DFT results

Crystal; Space group; Case; Functional; a_iso(¹⁷O) [MHz]; Anisotropic ¹⁷O hyperfine coupling constant b (A∥ = a + 2b) [MHz]; Nuclear quadrupole coupling constant of ¹⁷O [MHz]; Atomic spin population (Voronoi partitioning) [electrons]
alpha-Al2O3; R-3c; Hf on Al's site next to Hf on Al's site, charge +1, spin 1/2, about D3 symmetry, nucleus: O with 2 Al at 1.87 Å and 2 Hf at 2.15 Å, 2.15 Å from the atom with the most spin, mean of 3 alike; PBEsol on HSE06 geometries; -8.72; -5.15; -2.66; 0.055